DFT results

At the DFT-r2SCAN level, Al3RuO6 (space group No. 167) shows a bulk modulus K of 257 GPa. According to r2SCAN+rVV10, ZnAlSbTe (space group Cc) has a bulk modulus K of 52 GPa.